First-principles data

crystal & space group & case & functional & remark & result \\
\hline
Ba2MgAu & - & (110) film, with a thickness of about 8 Å, orientation given in the ordered crystal's own axes & HSE03 & - & work function φ 2.43 eV \\
GaBP2 & P3m1, trigonal & silicon dopant on a boron site (site 2 of 2), 1 out of 8 & DFT-PBEsol & - & theoretical electronic gap between occupied and empty levels 0.000 eV \\
In2NP & P3m1 & C substituting for N (site 2 of 4), 1 in 12 & r2SCAN+rVV10 & doubtful & total spin moment ms of the cell 0.183 Bohr magnetons; max. atomic spin moment ms 0.034 Bohr magnetons \\
Ti2InN MAX phase & - & bromine dopant on a nitrogen site, 1 out of 8 & DFT-PBEsol & - & density of states within about 0.4 eV of the Fermi energy 0.586 states/eV per atom \\
ordered Ga0.2Al0.8P0.4Sb0.6 & Cm, monoclinic & - & OFR2 & doubtful: it includes the strain energy of another functional's geometry & ΔEf -0.34 eV atom⁻¹ \\
ordered Mg0.5Zn0.5S0.875Se0.125 & Pm, monoclinic & neutral vacant sulfur site (site 6 of 7), cell size N_atoms = 32 & DFT-HSE06 & - & mean radial displacement of the defect's first coordination shell (positive outward) -0.227 angstrom; max. displacement of host atoms 0.513 angstrom \\
TaMo10 & C2/m, monoclinic & - & rev-vdW-DF2 & - & density of states within about 0.4 eV of the Fermi energy 0.601 states/eV per atom \\
Y4CS2 & Cmmm, orthorhombic & - & DFT-PBEsol & - & average volume per atom 21.9 Å3/atom \\